First-principles data

Q: What does r²SCAN+rVV10 give for Ta(NMe2)5 adsorbed on bare CoSi2(111), ending in a Si-Co-Si trilayer (coverage 0.91 per nm², intact) (remark: not checked against measurements; at best metastable, as a reacted form is lower in r2SCAN+rVV10)?
A: The adsorption energy (negative if bound) is -1.10 eV.

Task: estimate the r²SCAN+rVV10 result for benzaldehyde adsorbed on α-cristobalite SiO2(101) with 4.9 single silanols per nm² (coverage 0.61 per nm², intact) (remark: this method missed its lab check).
Answer: adsorption energy (negative if bound) -0.90 eV

Q: What does rev-vdW-DF2//r²SCAN+rVV10 give for COS adsorbed on bare anatase TiO2(101) (coverage 0.86 per nm², intact) (remark: not checked against measurements)?
A: The adsorption energy (negative if bound) is -0.38 eV.

Q: What does RPBE//rev-vdW-DF2 give for CH3Cl adsorbed on the N/Ti-terminated TiN(100) surface (remark: the same calculation in rev-vdW-DF2 missed its lab check)?
A: The adsorption energy E_ads (negative = bound) is 0.11 eV and the formation energy referenced to gas-phase CH4, HCl and H2 is 1.04 eV.

Task: estimate the r²SCAN+rVV10 result for AlMe2Cl adsorbed on bare tetragonal SrTiO3(001), SrO-ended (coverage 0.83 per nm², intact) (remark: not checked against measurements; the real surface's reconstruction is left out; counts from the monomer, though the vapour can be largely dimers).
Answer: adsorption energy (negative if bound) -3.67 eV

Q: What does RPBE-D3//r²SCAN+rVV10 give for GeH4 adsorbed on the hydroxylated monoclinic HfO2 (-111) surface (2.3 terminal OH/nm² and 2.3 bridging OH/nm²) (coverage 0.76 per nm², intact) (remark: not checked against measurements)?
A: The adsorption energy (negative if bound) is -0.38 eV.

Q: What does rev-vdW-DF2 give for RuO3 adsorbed on Ru(0001) precovered with 3.9 C per nm² (1.02 nm² cell) (remark: this method missed its lab check on clean surfaces; the layer rearranges into a higher form than its reference, and a lower one may exist; an adsorbed state may be short-lived; the search may have missed a lower arrangement of the layer)?
A: The adsorption energy E_ads (negative = bound) is -3.91 eV and the change in adsorption energy relative to the clean surface (positive = weaker binding) is 1.02 eV.

Q: What does rev-vdW-DF2//r²SCAN+rVV10 give for N atom adsorbed on bare In0.5Ga0.5As(110) (coverage 0.69 per nm²) (remark: the same calculation in r2SCAN+rVV10 missed its lab check; the alloy is an ordered stand-in; a bond of the surface opens)?
A: The adsorption energy (negative if bound) is -3.44 eV and the adsorption energy relative to ½ N2 is 1.72 eV.